Calculated properties

hexagonal tungsten disilicide (P6222) (-1% isotropic strain within the (11-20) plane) was studied in PET-MAD-S 1.6 (machine-learned potential), where its frequency of the lowest Γ-point optical mode (negative values denote imaginary frequencies) equals 153.4 cm-1.
Ca2Mn2SbAs2 (C2/m) was studied in PBE, where its unit cell dimension a equals 15.76 Å, its unit-cell edge length b equals 4.216 Å, its cell parameter along the c axis equals 11.95 Å and its angle between the a and c axes of the conventional cell equals 124.5 degrees.
Within optB86b-vdW, a two-dimensional crystal of ZrSSe (isotropic in-plane strain of +0.5%) is found to have a strain-induced change in total energy of 0.469 meV/atom and an average in-plane stress (tensile positive) of 0.430 N/m.
SiSn (P63mc) (+0.5% biaxial strain in the (0001) plane) was studied in HSE06, where its computed minimum direct band gap equals 0.615 eV.
HfMoN2 (P-3m1) (+1.5% uniaxial strain along [1-100]) was studied in PBEsol (remark: doubtful), where its Fermi velocity averaged over the Fermi surface equals 3.616 10⁵ m/s.
Within TPSS, rhombohedral Li2TaNbSe6 (R3) (remark: doubtful) is found to have an electron effective mass of 0.35 m₀.
trigonal Li2Mn2Al2O7 (P-31c) was studied in r²SCAN, where its net magnetization equals 0.61 Bohr magnetons per atom.
monoclinic BaSb2 (C2/m) was studied in PBE, where its ρ equals 5.682 g cm⁻³, its ⟨d_NN⟩ equals 3.232 Å, its unit cell dimension a equals 8.932 Å, its unit-cell edge length b equals 5.145 Å, its cell parameter along the c axis equals 4.844 Å and its angle between the a and c axes of the conventional cell equals 90.24 degrees.